Calculated properties

Q: What does HSE06 give for Ba2WMoO8 (space group I-4)?
A: The calculated largest spacing between adjacent energy levels near the Fermi level is 5.849 eV and the calculated ε(lowest unoccupied) − ε(highest occupied) is 5.849 eV.

Task: estimate the HSE06 result for K2CuAgHf2S6 (space group Amm2, No. 38).
Answer: calculated energy gap 1.79 eV

Task: estimate the HSE06 result for an aluminum dopant on a zinc site (Al(Zn)) (site 1 of 4) in Ir2AgZn9 (space group P4/mmm, No. 123) (site fraction 1/36).
Answer: electronic density of states near the Fermi level (within about 0.4 eV) 0.228 states/eV per atom

Q: What does HSE06 give for Rb2CuVS4 (space group Fddd)?
A: The calculated energy gap is 2.36 eV.